Computed values

With PBEsol on HSE06 geometries, we obtain for Cu on Y's site in cubic Y2O3 [Ia-3] (charge 0, spin 1, on the Y site with 6 O at a mean 2.28 Å, about S6 symmetry, nucleus: Y with 6 O at 2.24 to 2.33 Å, 3.97 Å from the atom with the most spin, mean of 6 alike) (remark: hardly checked against measurements for such a metal; the isotropic part lacks core polarization) a ⁸⁹Y Fermi contact coupling a_iso of -1.67 MHz and a ⁸⁹Y uniaxial hyperfine constant (A∥ − a_iso)/2 of -0.49 MHz.